Simulation summary

Calculations on a (103) slab of orthorhombic Mg5Sc2O8 in Immm with r2SCAN yield an E_surf of 1.65 J m⁻².
Calculations on Mn7W(PO4)12 in P1 with r2SCAN yield a ρ_calc of 3.63 g/cm3, an energy relative to competing phases of 51 meV per atom, a cohesive energy of the solid of 5.19 eV atom⁻¹ and a density of states at the Fermi level of 0.31 per eV per atom.
Calculations on trigonal Zn2In2Se5 in P3m1 with r2SCAN+U+rVV10 yield a formation enthalpy of -0.69 eV atom⁻¹.
With r2SCAN+rVV10, we obtain for a (010) slab of orthorhombic La2InAlO6 in Cmc21 an IE (semilocal DFT) of 5.85 eV and an electron affinity (semilocal DFT) of 2.69 eV.
With r2SCAN, we obtain for orthorhombic Rb2Lu2Ti3O10 in Pbca a mean atomic volume of 13.0 Å³ per atom.
With r2SCAN, we obtain for triclinic Cs3TiS3 in P-1 a theoretical E_gap of 0.50 eV.
Calculations on a (100) slab of monoclinic CuIrTe4 in P2/m with r2SCAN+rVV10 yield an E_surf of 0.34 J m⁻².
Calculations on cubic Ta2ReCo in Fm-3m with r2SCAN yield a largest atom-resolved magnetic moment of 1.64 μB, a magnetisation μ0M of 0.32 T, an absolute spin polarisation at the Fermi level of 38 % and a ferromagnetic stabilization energy relative to the lowest competing magnetic order of 26 meV per magnetic atom.